Calculated properties

Within optB88-vdW//rev-vdW-DF2, the reaction CH2CH* → CH2* + CH* on Cu(111) (remark: not checked against measurements) is found to have a reaction energy at infinite separation of the adsorbed species of 1.50 eV.